When the BaMgAg (100) surface (space group I4/mmm, #139) (film thickness 11.8 Å) is calculated with HSE06 hybrid DFT, the D(E) averaged from about 0.2 eV below to about 0.2 eV above EF is 0.600 states/eV per atom.